Relaxed structures from a DFT study of atomic H adsorbed on Si-terminated MnP-type RhSi(011) (axes b < a < c) precovered with 4.4 PF3 per nm²

They can include metastable forms and reference structures, such as a clean host or a free molecule. Learned potentials proposed many of the starting structures, and made any amorphous part.

A slab (F21HP7Rh48Si48), relaxed in rev-vdW-DF2 with the first 48 atoms held:
125
Lattice="13.2151 0 0 -5.5688 11.9845 0 0 0 22.5" pbc="T T F"
Si 12.645 1.027 6
Si 5.431 1.414 6
Si 7.949 4.023 6
Si 0.735 4.41 6
Si 3.253 7.019 6
Si 9.255 7.406 6
Si -1.443 10.016 6
Si 4.559 10.403 6
Rh 10.353 0.718 6.726
Rh 1.421 2.201 6.726
Rh 5.657 3.714 6.726
Rh 9.94 5.197 6.726
Rh 0.961 6.71 6.726
Rh 5.244 8.194 6.726
Rh -3.735 9.707 6.726
Rh 0.548 11.19 6.726
Rh 3.475 0.243 6.992
Rh 7.711 1.756 6.992
Rh -1.221 3.239 6.992
Rh 3.015 4.752 6.992
Rh 7.298 6.235 6.992
Rh -1.681 7.748 6.992
Rh 2.602 9.231 6.992
Rh 6.838 10.744 6.992
Si 3.701 2.543 7.718
Si 9.702 2.93 7.718
Si -0.995 5.539 7.718
Si 5.006 5.926 7.718
Si 7.524 8.535 7.718
Si 0.31 8.922 7.718
Si 2.828 11.531 7.718
Si -4.386 11.918 7.718
Si 0.161 2.173 8.795
Si 6.162 2.559 8.795
Si 8.68 5.169 8.795
Si 1.466 5.556 8.795
Si 3.984 8.165 8.795
Si -3.23 8.552 8.795
Si -0.712 11.161 8.795
Si 5.289 11.548 8.795
Rh 6.848 0.35 9.521
Rh 11.084 1.863 9.521
Rh 2.152 3.346 9.521
Rh 6.388 4.859 9.521
Rh -2.544 6.343 9.521
Rh 1.692 7.856 9.521
Rh 5.975 9.339 9.521
Rh -3.004 10.852 9.521
Rh 4.217 1.405 9.743
Rh 8.451 2.911 9.733
Rh -0.485 4.396 9.713
Rh 3.76 5.926 9.732
Rh 8.044 7.398 9.735
Rh -0.942 8.923 9.746
Rh 3.341 10.393 9.722
Rh 7.579 11.896 9.727
Si 9.15 0.68 10.504
Si 1.892 1.086 10.512
Si 4.468 3.683 10.482
Si 10.405 4.108 10.518
Si -0.273 6.717 10.469
Si 5.721 7.092 10.504
Si 8.287 9.671 10.523
Si 1.03 10.081 10.51
Si 5.588 0.416 11.63
Si 11.723 0.768 11.614
Si 0.892 3.413 11.589
Si 7.037 3.752 11.625
Si 2.269 6.792 11.646
Si 4.699 9.437 11.605
Si 9.438 6.445 11.652
Si -2.402 9.75 11.652
Rh 3.288 0.164 12.234
Rh 7.719 1.537 12.225
Rh -1.407 3.158 12.209
Rh 3.037 4.552 12.167
Rh 7.123 6.167 12.212
Rh 2.434 9.16 12.198
Rh 6.841 10.564 12.225
Rh -1.688 7.546 12.257
Rh 0.314 5.567 12.4
Rh 0.671 1.198 12.836
Rh 5.033 2.573 12.788
Rh 9.196 4.153 12.809
Rh 4.459 7.122 12.821
Rh 8.828 8.598 12.824
Rh -0.217 10.078 12.768
Rh 4.165 11.567 12.814
Si 2.711 2.361 12.944
Si 5.249 4.925 12.938
Si 9.942 1.927 12.962
Si -1.937 5.341 13.041
Si 6.488 8.327 12.955
Si -4.18 10.958 13.047
Si 1.829 11.286 13.012
Si 0.596 7.844 13.278
H 0.843 7.584 14.732
P 0.212 1.833 14.932
P 3.79 6.926 14.948
P -0.714 10.065 14.923
P 4.602 11.002 14.916
P 5.157 2.169 14.971
P 8.784 4.085 15.001
P 8.887 8.181 15.016
F 1.045 3.107 15.386
F 2.79 5.772 15.361
F 5.256 9.627 15.373
F 12.044 2.339 15.512
F -1.691 11.138 15.55
F 6.05 1.05 15.64
F -1.337 8.804 15.644
F 8.334 2.73 15.696
F 7.762 5.045 15.72
F 9.79 7.093 15.716
F 7.529 7.814 15.75
F 5.588 11.918 15.74
F 3.816 1.873 15.767
F 3.094 8.092 15.753
F 5.611 3.385 15.874
F 10.028 4.356 15.938
F -3.974 9.413 15.944
F 0.497 10.266 15.915
F 4.924 6.6 15.997
F 3.413 11.018 15.956
F 0.625 0.887 16.129

A slab (F21HP7Rh48Si48), relaxed in rev-vdW-DF2 with the first 48 atoms held:
125
Lattice="13.2151 0 0 -5.5688 11.9845 0 0 0 22.5" pbc="T T F"
Si 12.645 1.027 6
Si 5.431 1.414 6
Si 7.949 4.023 6
Si 0.735 4.41 6
Si 3.253 7.019 6
Si 9.255 7.406 6
Si -1.443 10.016 6
Si 4.559 10.403 6
Rh 10.353 0.718 6.726
Rh 1.421 2.201 6.726
Rh 5.657 3.714 6.726
Rh 9.94 5.197 6.726
Rh 0.961 6.71 6.726
Rh 5.244 8.194 6.726
Rh -3.735 9.707 6.726
Rh 0.548 11.19 6.726
Rh 3.475 0.243 6.992
Rh 7.711 1.756 6.992
Rh -1.221 3.239 6.992
Rh 3.015 4.752 6.992
Rh 7.298 6.235 6.992
Rh -1.681 7.748 6.992
Rh 2.602 9.231 6.992
Rh 6.838 10.744 6.992
Si 3.701 2.543 7.718
Si 9.702 2.93 7.718
Si -0.995 5.539 7.718
Si 5.006 5.926 7.718
Si 7.524 8.535 7.718
Si 0.31 8.922 7.718
Si 2.828 11.531 7.718
Si -4.386 11.918 7.718
Si 0.161 2.173 8.795
Si 6.162 2.559 8.795
Si 8.68 5.169 8.795
Si 1.466 5.556 8.795
Si 3.984 8.165 8.795
Si -3.23 8.552 8.795
Si -0.712 11.161 8.795
Si 5.289 11.548 8.795
Rh 6.848 0.35 9.521
Rh 11.084 1.863 9.521
Rh 2.152 3.346 9.521
Rh 6.388 4.859 9.521
Rh -2.544 6.343 9.521
Rh 1.692 7.856 9.521
Rh 5.975 9.339 9.521
Rh -3.004 10.852 9.521
Rh 4.217 1.405 9.743
Rh 8.451 2.91 9.732
Rh -0.485 4.396 9.713
Rh 3.76 5.926 9.732
Rh 8.043 7.398 9.735
Rh -0.943 8.922 9.745
Rh 3.341 10.393 9.722
Rh 7.579 11.896 9.728
Si 9.151 0.68 10.505
Si 1.892 1.085 10.513
Si 4.468 3.683 10.483
Si 10.404 4.108 10.52
Si -0.273 6.717 10.469
Si 5.72 7.092 10.505
Si 8.287 9.671 10.524
Si 1.029 10.08 10.512
Si 5.589 0.416 11.63
Si 11.723 0.769 11.615
Si 0.892 3.413 11.589
Si 7.039 3.754 11.625
Si 2.27 6.793 11.647
Si 4.7 9.438 11.605
Si 9.439 6.446 11.652
Si -2.401 9.752 11.652
Rh 3.289 0.165 12.237
Rh 7.719 1.538 12.225
Rh -1.407 3.158 12.21
Rh 3.037 4.553 12.168
Rh 7.124 6.168 12.214
Rh 2.435 9.161 12.2
Rh 6.842 10.565 12.227
Rh -1.687 7.548 12.257
Rh 0.315 5.567 12.401
Rh 0.672 1.198 12.838
Rh 5.033 2.573 12.786
Rh 9.197 4.154 12.814
Rh 4.46 7.124 12.823
Rh 8.828 8.599 12.825
Rh -0.216 10.08 12.773
Rh 4.165 11.568 12.815
Si 2.711 2.363 12.945
Si 5.249 4.926 12.938
Si 9.942 1.928 12.962
Si -1.935 5.342 13.042
Si 6.488 8.329 12.956
Si -4.179 10.958 13.047
Si 1.829 11.287 13.012
Si 0.597 7.845 13.278
H 0.84 7.573 14.732
P 0.21 1.827 14.936
P -0.713 10.063 14.929
P 4.594 11.001 14.919
P 5.161 2.167 14.97
P 8.789 4.085 15.008
P 3.793 6.926 14.952
P 8.887 8.181 15.018
F 1.047 3.095 15.397
F 2.795 5.77 15.367
F 5.261 9.633 15.377
F 12.043 2.335 15.515
F 6.055 1.048 15.636
F -1.335 8.8 15.648
F -1.69 11.134 15.559
F 8.341 2.73 15.704
F 7.767 5.044 15.73
F 9.791 7.094 15.719
F 3.822 1.87 15.768
F 7.529 7.814 15.751
F 3.096 8.091 15.756
F 5.56 11.926 15.756
F 5.617 3.382 15.873
F 10.034 4.358 15.942
F -3.975 9.414 15.945
F 0.498 10.263 15.92
F 4.928 6.602 16
F 3.396 11 15.95
F 0.616 0.875 16.13

A slab (F21HP7Rh48Si48), relaxed in rev-vdW-DF2 with the first 48 atoms held:
125
Lattice="13.2151 0 0 -5.5688 11.9845 0 0 0 22.5" pbc="T T F"
Si 12.645 1.027 6
Si 5.431 1.414 6
Si 7.949 4.023 6
Si 0.735 4.41 6
Si 3.253 7.019 6
Si 9.255 7.406 6
Si -1.443 10.016 6
Si 4.559 10.403 6
Rh 10.353 0.718 6.726
Rh 1.421 2.201 6.726
Rh 5.657 3.714 6.726
Rh 9.94 5.197 6.726
Rh 0.961 6.71 6.726
Rh 5.244 8.194 6.726
Rh -3.735 9.707 6.726
Rh 0.548 11.19 6.726
Rh 3.475 0.243 6.992
Rh 7.711 1.756 6.992
Rh -1.221 3.239 6.992
Rh 3.015 4.752 6.992
Rh 7.298 6.235 6.992
Rh -1.681 7.748 6.992
Rh 2.602 9.231 6.992
Rh 6.838 10.744 6.992
Si 3.701 2.543 7.718
Si 9.702 2.93 7.718
Si -0.995 5.539 7.718
Si 5.006 5.926 7.718
Si 7.524 8.535 7.718
Si 0.31 8.922 7.718
Si 2.828 11.531 7.718
Si -4.386 11.918 7.718
Si 0.161 2.173 8.795
Si 6.162 2.559 8.795
Si 8.68 5.169 8.795
Si 1.466 5.556 8.795
Si 3.984 8.165 8.795
Si -3.23 8.552 8.795
Si -0.712 11.161 8.795
Si 5.289 11.548 8.795
Rh 6.848 0.35 9.521
Rh 11.084 1.863 9.521
Rh 2.152 3.346 9.521
Rh 6.388 4.859 9.521
Rh -2.544 6.343 9.521
Rh 1.692 7.856 9.521
Rh 5.975 9.339 9.521
Rh -3.004 10.852 9.521
Rh 4.218 1.404 9.737
Rh 8.446 2.917 9.733
Rh -0.486 4.397 9.732
Rh 3.76 5.909 9.736
Rh 8.037 7.392 9.733
Rh -0.939 8.904 9.728
Rh 3.339 10.404 9.741
Rh 7.582 11.89 9.738
Si 9.134 0.712 10.456
Si 1.893 1.101 10.527
Si 4.466 3.677 10.521
Si 10.408 4.099 10.533
Si -0.243 6.671 10.511
Si 5.727 7.071 10.503
Si 8.303 9.658 10.511
Si 1.012 10.095 10.529
Si 5.615 0.444 11.645
Si 11.763 0.824 11.582
Si 0.895 3.47 11.619
Si 7.025 3.767 11.645
Si 9.422 6.447 11.625
Si 2.324 6.761 11.615
Si 4.7 9.401 11.56
Si -2.349 9.774 11.62
Rh 3.308 0.19 12.236
Rh 7.736 1.564 12.246
Rh -1.379 3.189 12.24
Rh 3.033 4.572 12.236
Rh 7.134 6.159 12.232
Rh -1.665 7.573 12.222
Rh 2.433 9.161 12.236
Rh 6.796 10.568 12.235
Rh 4.181 11.596 12.542
Rh 5.027 2.593 12.815
Rh 0.338 5.598 12.84
Rh 4.499 7.172 12.816
Rh 8.846 8.599 12.822
Rh -0.181 10.161 12.833
Rh 0.653 1.141 12.88
Rh 9.207 4.146 12.851
Si 6.535 8.324 12.946
Si 9.979 1.915 13.001
Si 2.677 2.354 12.993
Si 5.244 4.949 13.025
Si -1.99 5.359 13.016
Si 0.558 7.938 12.968
Si -4.132 10.93 12.956
Si 1.898 11.329 13.052
H 5.577 10.946 13.487
P 3.939 7.601 14.922
P -0.052 0.917 14.995
P 5.133 2.181 15.002
P 8.782 4.062 15.036
P 0.614 5.1 14.989
P 8.967 8.163 15.004
P -0.609 10.081 15.021
F 11.774 1.469 15.522
F 2.462 7.627 15.505
F 4.396 9.002 15.494
F -0.196 3.91 15.641
F 2.026 4.751 15.617
F 9.848 7.017 15.646
F 7.435 11.444 15.601
F 6.028 1.063 15.669
F 8.282 2.716 15.709
F -1.127 8.742 15.689
F 3.789 1.868 15.785
F 7.791 5.046 15.771
F 7.618 7.849 15.781
F -1.599 11.072 15.75
F 5.575 3.393 15.917
F -3.785 9.344 15.944
F 10.036 4.272 15.977
F 0.18 6.203 16.03
F 0.641 10.281 15.969
F 0.876 1.485 16.134
F 4.579 6.7 16.054

A slab (F21HP7Rh48Si48), relaxed in rev-vdW-DF2 with the first 48 atoms held:
125
Lattice="13.2151 0 0 -5.5688 11.9845 0 0 0 22.5" pbc="T T F"
Si 12.645 1.027 6
Si 5.431 1.414 6
Si 7.949 4.023 6
Si 0.735 4.41 6
Si 3.253 7.019 6
Si 9.255 7.406 6
Si -1.443 10.016 6
Si 4.559 10.403 6
Rh 10.353 0.718 6.726
Rh 1.421 2.201 6.726
Rh 5.657 3.714 6.726
Rh 9.94 5.197 6.726
Rh 0.961 6.71 6.726
Rh 5.244 8.194 6.726
Rh -3.735 9.707 6.726
Rh 0.548 11.19 6.726
Rh 3.475 0.243 6.992
Rh 7.711 1.756 6.992
Rh -1.221 3.239 6.992
Rh 3.015 4.752 6.992
Rh 7.298 6.235 6.992
Rh -1.681 7.748 6.992
Rh 2.602 9.231 6.992
Rh 6.838 10.744 6.992
Si 3.701 2.543 7.718
Si 9.702 2.93 7.718
Si -0.995 5.539 7.718
Si 5.006 5.926 7.718
Si 7.524 8.535 7.718
Si 0.31 8.922 7.718
Si 2.828 11.531 7.718
Si -4.386 11.918 7.718
Si 0.161 2.173 8.795
Si 6.162 2.559 8.795
Si 8.68 5.169 8.795
Si 1.466 5.556 8.795
Si 3.984 8.165 8.795
Si -3.23 8.552 8.795
Si -0.712 11.161 8.795
Si 5.289 11.548 8.795
Rh 6.848 0.35 9.521
Rh 11.084 1.863 9.521
Rh 2.152 3.346 9.521
Rh 6.388 4.859 9.521
Rh -2.544 6.343 9.521
Rh 1.692 7.856 9.521
Rh 5.975 9.339 9.521
Rh -3.004 10.852 9.521
Rh 4.216 1.402 9.736
Rh 8.453 2.914 9.738
Rh -0.484 4.395 9.713
Rh 3.76 5.925 9.729
Rh 8.043 7.398 9.733
Rh -0.942 8.922 9.748
Rh 3.342 10.394 9.724
Rh 7.578 11.895 9.724
Si 9.146 0.681 10.504
Si 1.889 1.088 10.514
Si 4.469 3.678 10.491
Si 10.411 4.107 10.514
Si -0.274 6.718 10.468
Si 5.718 7.095 10.506
Si 8.288 9.669 10.519
Si 1.029 10.081 10.515
Si 5.591 0.43 11.636
Si 11.732 0.768 11.614
Si 0.895 3.406 11.595
Si 7.026 3.752 11.627
Si 2.27 6.795 11.645
Si 4.703 9.433 11.608
Si -2.394 9.75 11.647
Si 9.439 6.447 11.652
Rh 3.3 0.173 12.224
Rh 7.713 1.538 12.239
Rh -1.406 3.152 12.214
Rh 3.038 4.56 12.166
Rh 7.124 6.174 12.208
Rh 2.435 9.161 12.202
Rh 6.846 10.565 12.217
Rh -1.688 7.544 12.264
Rh 0.314 5.56 12.39
Rh 0.68 1.196 12.85
Rh 5.037 2.594 12.824
Rh 9.192 4.148 12.783
Rh 4.464 7.135 12.831
Rh 8.832 8.603 12.831
Rh -0.22 10.07 12.783
Rh 4.161 11.563 12.798
Si 9.944 1.921 12.945
Si 2.72 2.365 12.948
Si 5.247 4.941 12.943
Si -1.934 5.335 13.036
Si 6.496 8.333 12.97
Si -4.172 10.959 13.029
Si 1.823 11.286 13.006
Si 0.596 7.837 13.273
H 0.881 7.514 14.703
P -0.755 10.2 14.927
P 4.563 11.046 14.921
P 0.267 1.75 14.98
P 5.098 2.299 15.036
P 8.778 4.084 14.976
P 3.81 6.984 14.964
P 8.916 8.199 15.022
F 2.829 5.837 15.427
F 5.314 9.737 15.425
F -2.185 10.661 15.439
F -1.049 2.422 15.547
F 1.259 2.874 15.514
F 7.396 4.454 15.645
F 7.925 7.165 15.696
F 3.109 8.172 15.732
F 10.997 0.081 15.759
F 4.026 1.389 15.768
F 6.373 1.836 15.838
F 9.035 2.729 15.765
F -2.989 7.762 15.781
F 0.121 11.226 15.755
F 4.791 3.612 15.865
F 9.708 4.985 15.888
F -0.589 9.003 15.941
F 8.537 9.434 15.937
F 3.338 10.981 15.92
F 4.962 6.721 16.011
F 0.514 0.707 16.14

A slab (F21HP7Rh48Si48), relaxed in rev-vdW-DF2 with the first 48 atoms held:
125
Lattice="13.2151 0 0 -5.5688 11.9845 0 0 0 22.5" pbc="T T F"
Si 12.645 1.027 6
Si 5.431 1.414 6
Si 7.949 4.023 6
Si 0.735 4.41 6
Si 3.253 7.019 6
Si 9.255 7.406 6
Si -1.443 10.016 6
Si 4.559 10.403 6
Rh 10.353 0.718 6.726
Rh 1.421 2.201 6.726
Rh 5.657 3.714 6.726
Rh 9.94 5.197 6.726
Rh 0.961 6.71 6.726
Rh 5.244 8.194 6.726
Rh -3.735 9.707 6.726
Rh 0.548 11.19 6.726
Rh 3.475 0.243 6.992
Rh 7.711 1.756 6.992
Rh -1.221 3.239 6.992
Rh 3.015 4.752 6.992
Rh 7.298 6.235 6.992
Rh -1.681 7.748 6.992
Rh 2.602 9.231 6.992
Rh 6.838 10.744 6.992
Si 3.701 2.543 7.718
Si 9.702 2.93 7.718
Si -0.995 5.539 7.718
Si 5.006 5.926 7.718
Si 7.524 8.535 7.718
Si 0.31 8.922 7.718
Si 2.828 11.531 7.718
Si -4.386 11.918 7.718
Si 0.161 2.173 8.795
Si 6.162 2.559 8.795
Si 8.68 5.169 8.795
Si 1.466 5.556 8.795
Si 3.984 8.165 8.795
Si -3.23 8.552 8.795
Si -0.712 11.161 8.795
Si 5.289 11.548 8.795
Rh 6.848 0.35 9.521
Rh 11.084 1.863 9.521
Rh 2.152 3.346 9.521
Rh 6.388 4.859 9.521
Rh -2.544 6.343 9.521
Rh 1.692 7.856 9.521
Rh 5.975 9.339 9.521
Rh -3.004 10.852 9.521
Rh 4.223 1.402 9.737
Rh 8.449 2.914 9.743
Rh -0.478 4.415 9.736
Rh 3.757 5.924 9.735
Rh 8.039 7.396 9.732
Rh -0.938 8.915 9.749
Rh 3.338 10.392 9.717
Rh 7.578 11.899 9.72
Si 1.929 1.075 10.45
Si 9.145 0.679 10.518
Si 4.462 3.682 10.511
Si 10.404 4.109 10.492
Si -0.237 6.693 10.543
Si 5.718 7.088 10.495
Si 8.289 9.669 10.511
Si 1.03 10.087 10.501
Si 11.674 0.764 11.598
Si 0.882 3.445 11.587
Si 6.999 3.749 11.635
Si 9.421 6.473 11.627
Si 4.695 9.457 11.603
Si -2.389 9.744 11.645
Si 5.609 0.439 11.65
Si 2.226 6.769 11.665
Rh 3.314 0.154 12.243
Rh 7.72 1.55 12.25
Rh -1.438 3.164 12.177
Rh 3.022 4.565 12.196
Rh 7.109 6.164 12.214
Rh 2.428 9.157 12.185
Rh 6.835 10.554 12.212
Rh -1.647 7.542 12.266
Rh 0.68 1.152 12.452
Rh 0.314 5.506 12.746
Rh 5.01 2.589 12.812
Rh 9.17 4.159 12.812
Rh 4.465 7.158 12.803
Rh 8.841 8.594 12.796
Rh -0.205 10.1 12.753
Rh 4.183 11.593 12.825
Si 6.505 8.336 12.936
Si 9.947 1.951 12.992
Si 2.66 2.335 12.958
Si 5.221 4.945 12.987
Si -2.009 5.353 12.976
Si -4.176 10.966 13.003
Si 1.86 11.286 13.035
Si 0.61 7.898 13.334
P 0.443 4.659 14.838
H 0.904 7.794 14.796
P 3.9 7.285 14.95
P -0.662 10.121 14.923
P 4.914 11.296 14.907
P 5.119 2.217 15.008
P 8.741 4.119 14.992
P 8.961 8.205 14.994
F -0.561 3.51 15.269
F 11.555 0.373 15.392
F 1.736 3.943 15.414
F 5.648 10.016 15.495
F -1.634 11.201 15.541
F 2.864 6.297 15.617
F 3.321 8.619 15.569
F 6.037 1.133 15.699
F 8.261 2.781 15.694
F 7.735 5.106 15.698
F 9.887 7.123 15.679
F -1.252 8.876 15.698
F 3.786 1.905 15.805
F 7.632 7.853 15.777
F 5.543 3.462 15.891
F 9.985 4.372 15.935
F -3.868 9.45 15.893
F 0.574 10.365 15.878
F 5.062 7.056 15.992
F 0.163 5.626 16.052
F 3.885 11.503 16.09

A slab (F21P7Rh48Si48), relaxed in rev-vdW-DF2 with the first 48 atoms held:
124
Lattice="13.2151 0 0 -5.5688 11.9845 0 0 0 22.5" pbc="T T F"
Si 12.645 1.027 6
Si 5.431 1.414 6
Si 7.949 4.023 6
Si 0.735 4.41 6
Si 3.253 7.019 6
Si 9.255 7.406 6
Si -1.443 10.016 6
Si 4.559 10.403 6
Rh 10.353 0.718 6.726
Rh 1.421 2.201 6.726
Rh 5.657 3.714 6.726
Rh 9.94 5.197 6.726
Rh 0.961 6.71 6.726
Rh 5.244 8.194 6.726
Rh -3.735 9.707 6.726
Rh 0.548 11.19 6.726
Rh 3.475 0.243 6.992
Rh 7.711 1.756 6.992
Rh -1.221 3.239 6.992
Rh 3.015 4.752 6.992
Rh 7.298 6.235 6.992
Rh -1.681 7.748 6.992
Rh 2.602 9.231 6.992
Rh 6.838 10.744 6.992
Si 3.701 2.543 7.718
Si 9.702 2.93 7.718
Si -0.995 5.539 7.718
Si 5.006 5.926 7.718
Si 7.524 8.535 7.718
Si 0.31 8.922 7.718
Si 2.828 11.531 7.718
Si -4.386 11.918 7.718
Si 0.161 2.173 8.795
Si 6.162 2.559 8.795
Si 8.68 5.169 8.795
Si 1.466 5.556 8.795
Si 3.984 8.165 8.795
Si -3.23 8.552 8.795
Si -0.712 11.161 8.795
Si 5.289 11.548 8.795
Rh 6.848 0.35 9.521
Rh 11.084 1.863 9.521
Rh 2.152 3.346 9.521
Rh 6.388 4.859 9.521
Rh -2.544 6.343 9.521
Rh 1.692 7.856 9.521
Rh 5.975 9.339 9.521
Rh -3.004 10.852 9.521
Rh 4.217 1.403 9.742
Rh 8.453 2.912 9.728
Rh -0.485 4.399 9.723
Rh 3.76 5.91 9.724
Rh 8.04 7.396 9.734
Rh -0.948 8.91 9.733
Rh 3.338 10.39 9.726
Rh 7.581 11.898 9.73
Si 9.153 0.678 10.505
Si 1.897 1.091 10.518
Si 4.473 3.677 10.491
Si 10.405 4.105 10.52
Si -0.269 6.701 10.461
Si 5.717 7.093 10.524
Si 8.29 9.67 10.522
Si 1.013 10.092 10.525
Si 5.592 0.44 11.632
Si 11.725 0.768 11.61
Si 0.902 3.436 11.599
Si 7.045 3.772 11.62
Si 9.433 6.453 11.642
Si 2.357 6.778 11.608
Si 4.714 9.447 11.616
Si -2.376 9.782 11.65
Rh 7.731 1.567 12.216
Rh -1.39 3.171 12.219
Rh 3.039 4.555 12.179
Rh 7.128 6.181 12.23
Rh 2.439 9.176 12.213
Rh 6.847 10.558 12.227
Rh 3.296 0.181 12.255
Rh -1.682 7.586 12.264
Rh 0.332 5.614 12.466
Rh 0.665 1.187 12.824
Rh 5.031 2.584 12.798
Rh 9.208 4.165 12.82
Rh 8.838 8.599 12.82
Rh -0.188 10.143 12.848
Rh 4.169 11.587 12.831
Si 5.265 4.929 12.945
Rh 4.468 7.123 12.878
Si 9.953 1.945 12.959
Si 2.699 2.372 12.984
Si -1.938 5.345 13.017
Si 0.578 7.901 12.98
Si 6.491 8.34 13.003
Si -4.162 10.955 13.038
Si 1.844 11.337 13.015
P 0.082 1.667 14.915
P 5.164 2.172 14.979
P 8.794 4.101 15.013
P 3.703 6.856 14.966
P 8.959 8.195 15.007
P -0.582 10.058 15.04
P 4.498 11.082 14.969
F 0.523 3.091 15.443
F 11.819 1.698 15.496
F 3.374 5.392 15.484
F 2.366 7.519 15.503
F 6.062 1.049 15.637
F 3.816 9.815 15.622
F 5.944 10.858 15.579
F 8.294 2.766 15.702
F 7.809 5.096 15.742
F 9.857 7.079 15.674
F -1.075 8.717 15.725
F 3.825 1.859 15.774
F 7.621 7.892 15.805
F -1.556 11.047 15.789
F 5.619 3.378 15.894
F 10.055 4.319 15.944
F -3.799 9.412 15.909
F 9.551 0.151 16.026
F 0.69 10.268 15.957
F 0.73 0.811 16.075
F 4.658 7.264 16.15
